First-principles data

According to r²SCAN + harmonic transition-state theory, a trivalent carbon defect bonded to three silicon atoms near the interface of SiO₂ on the polar faces of 4H-SiC (0.8 Å into the 4H-SiC from interface 2, the C face, (000-1), of 4H-SiC against SiO2, total charge +1, reaction: among the atoms of C-H + H in a bond of the channel, a step that breaks C-H and Si-H and forms C-H and C-Si) (remark: one path at one site in one model; a more direct path may be much lower; the products have a lower arrangement; only H's modes are counted; no tunnelling; the same calculation in HSE06 missed its lab check) has a kinetic isotope effect on the reverse rate, hydrogen over deuterium (at 125 °C) of 2.6.